Relaxed structures from a DFT study of these cases:
- a Si dangling bond (backed by three O) with added SH near the interface of SiO2 on Si(110)
- a Si dangling bond (backed by three O) near the interface of SiO2 on Si(110)

They can include metastable forms and reference structures, such as a clean host or a free molecule. Learned potentials proposed many of the starting structures, and made any amorphous part.

A periodic cell (H6O73SSi152), relaxed in HSE06:
232
Lattice="10.8886 0 0 0 11.5491 0 -0.1241 0.8352 31.0585" pbc="T T T"
Si 1.527 4.082 0.566
Si 1.536 0.312 0.671
Si 7.945 2.167 0.693
Si 2.87 6.023 0.739
Si 7.962 6.105 0.661
Si 1.468 7.892 0.68
Si 2.75 9.863 0.749
Si 2.923 2.202 0.821
Si 8.062 9.934 0.816
Si 6.631 0.224 0.859
Si 6.694 4.144 0.882
Si 6.674 8.042 0.876
Si 0.018 0.291 2.52
Si 9.515 2.196 2.483
Si 0.027 4.115 2.452
Si 9.526 6.045 2.465
Si 0.003 7.96 2.548
Si 9.543 9.905 2.629
Si 4.081 6.04 2.744
Si 4.005 9.886 2.735
Si 5.356 0.25 2.792
Si 4.078 2.215 2.827
Si 5.42 4.128 2.814
Si 5.386 7.997 2.802
Si 1.301 0.281 4.526
Si 8.192 2.194 4.482
Si 1.292 4.128 4.485
Si 8.199 6.045 4.471
Si 1.301 7.965 4.535
Si 6.829 0.267 4.597
Si 2.641 2.208 4.635
Si 6.852 4.124 4.624
Si 2.655 6.045 4.584
Si 6.839 7.97 4.615
Si 2.638 9.897 4.606
Si 8.191 9.897 4.568
Si 9.507 2.195 6.438
Si 10.854 4.125 6.433
Si 9.505 6.051 6.436
Si 5.428 0.274 6.488
Si 10.861 0.274 6.468
Si 4.064 2.203 6.503
Si 5.436 4.123 6.501
Si 4.063 6.043 6.475
Si 5.43 7.969 6.501
Si 10.861 7.969 6.475
Si 4.062 9.896 6.485
Si 9.514 9.896 6.498
Si 1.351 0.271 8.383
Si 6.777 0.272 8.407
Si 2.705 2.2 8.412
Si 8.137 2.197 8.359
Si 1.343 4.123 8.355
Si 6.781 4.123 8.416
Si 2.709 6.045 8.393
Si 8.134 6.051 8.359
Si 1.352 7.97 8.388
Si 6.775 7.972 8.425
Si 2.711 9.895 8.412
Si 8.135 9.896 8.402
Si 4.059 2.197 10.329
Si 9.508 2.194 10.271
Si -0.027 4.126 10.271
Si 5.419 4.123 10.33
Si 4.063 6.048 10.315
Si 9.505 6.053 10.272
Si -0.015 7.971 10.309
Si 4.061 9.894 10.343
Si 9.513 9.892 10.306
Si -0.021 11.818 10.299
Si 5.417 11.819 10.324
Si 5.422 7.973 10.351
Si 2.677 2.196 12.227
Si 8.142 2.192 12.188
Si 1.331 4.13 12.194
Si 6.791 4.124 12.233
Si 2.697 6.052 12.222
Si 8.147 6.053 12.194
Si 1.336 7.974 12.247
Si 8.16 9.893 12.228
Si 1.331 11.812 12.23
Si 6.792 11.807 12.226
Si 6.79 7.982 12.271
Si 2.697 9.896 12.266
Si 4.071 2.179 14.111
Si 9.522 2.187 14.081
Si -0.029 4.121 14.108
Si 5.409 4.11 14.138
Si 4.086 6.068 14.119
Si 9.501 6.059 14.107
Si 5.417 11.817 14.133
Si -0.02 7.973 14.178
Si 5.418 7.994 14.201
Si 4.037 9.9 14.213
Si 9.5 9.888 14.16
Si -0.022 11.812 14.156
Si 1.466 4.101 15.925
Si 2.776 2.16 16.05
Si 8.204 2.193 16.001
Si 6.785 4.09 16.036
Si 2.716 6.063 16.008
Si 8.061 6.053 15.96
Si 8.075 9.904 16.037
Si 6.778 11.849 16.041
Si 1.3 7.963 16.14
Si 1.331 11.845 16.09
Si 6.7 7.989 16.185
Si 2.668 9.893 16.162
Si 0.163 4.19 17.807
Si 9.493 5.935 17.768
Si 9.635 2.322 17.888
Si 4.03 5.976 17.944
Si 9.421 9.967 17.933
Si 4.125 2.179 17.991
Si 5.461 4.105 17.992
Si 10.668 7.958 17.975
Si -0.04 11.821 18.022
Si 5.452 11.789 17.985
Si 5.27 7.936 18.151
Si 3.976 9.975 18.154
O 8.591 2.752 19.089
O 8.591 5.504 19.086
H 3.219 2.19 19.176
O 0.978 4.338 19.244
O 3.081 5.93 19.283
O 8.549 10.109 19.328
O 6.421 11.688 19.309
O 6.38 4.125 19.369
O 0.852 11.615 19.392
O 3.115 10.295 19.536
O 6.057 7.659 19.59
Si 7.967 4.128 19.672
Si 1.881 5.323 20.162
Si 7.439 10.847 20.233
Si 0.264 7.912 20.259
Si 1.747 10.656 20.345
O 1.023 6.557 20.746
O 1.041 9.256 20.717
H 9.833 7.93 20.913
Si 6.111 8.18 21.112
O 6.688 9.686 21.07
O 8.334 4.104 21.219
O 8.08 11.901 21.273
O 2.463 4.487 21.397
O 4.642 8.246 21.804
O 1.908 11.423 21.75
O 6.975 7.192 22.082
O 3.038 2.075 22.311
O 4.912 3.93 22.268
Si 3.317 3.658 22.453
Si 8.726 4.574 22.689
Si 7.689 0.812 22.776
O 6.581 1.982 22.78
O 9.181 6.133 22.782
Si 2.055 0.958 22.936
O 9.944 3.689 23.243
Si 6.051 3.408 23.309
Si 8.094 7.234 23.271
Si 4.463 8.336 23.409
O 8.435 8.819 23.44
O 0.687 1.651 23.454
O 7.334 4.371 23.51
O 7.028 11.097 23.494
O 9.015 1.252 23.556
O 3.243 9.299 23.799
Si 10.186 2.265 23.978
O 2.882 4.034 23.976
O 4.08 6.864 23.984
O 5.843 8.885 24.069
Si 7.257 9.681 24.182
O 2.73 11.798 24.237
H 0.489 9.221 24.59
O 5.288 3.346 24.741
O 7.814 6.807 24.829
O 0.876 10.077 24.769
Si 2.474 10.301 24.807
Si 3.829 3.794 25.272
H 5.257 12.155 25.39
Si 3.512 6.667 25.491
O 10.095 2.528 25.581
O 1.912 6.939 25.563
O 7.65 9.916 25.728
O 10.239 7.16 25.954
O 3.887 5.205 26.052
Si 8.771 6.466 26.093
S 6.234 1.104 26.165
O 3.237 2.661 26.24
O 9.044 4.875 26.153
O 3.066 10.119 26.314
O 4.251 7.757 26.393
Si 0.778 7.059 26.708
Si 9.482 3.444 26.767
Si 6.787 10.753 26.825
Si 4.091 9.171 27.136
O 5.507 9.882 27.183
O 8.076 7.047 27.428
O 8.191 2.805 27.512
O 1.429 1.322 27.615
O 1.045 8.358 27.617
Si 2.693 2.313 27.711
O 0.894 5.827 27.719
O 10.547 3.616 27.971
O 7.598 10.928 28.196
O 2.236 3.684 28.445
O 9.948 12.044 28.414
O 9.758 9.443 28.537
O 3.804 1.557 28.609
Si 0.848 4.495 28.602
O 3.776 8.789 28.682
O 7.473 4.973 28.786
Si 7.413 6.567 28.815
Si 0.438 9.192 28.846
Si 0.624 12.13 28.793
Si 7.515 3.38 28.864
O 5.883 7.089 28.904
O 1.194 10.621 28.941
Si 9.008 10.823 28.913
O 5.982 2.92 28.973
Si 4.829 2.1 29.727
Si 4.738 7.937 29.678
O 8.28 7.049 30.11
O 0.757 1.331 30.219
O 8.364 2.928 30.178
O 0.615 4.848 30.163
O 0.577 8.487 30.29
O 3.781 6.932 30.509
O 8.85 10.882 30.512
O 5.529 0.917 30.577
O 3.993 3.042 30.738
O 5.498 8.965 30.663
H 3.574 10.718 30.673
H 5.606 5.013 30.815
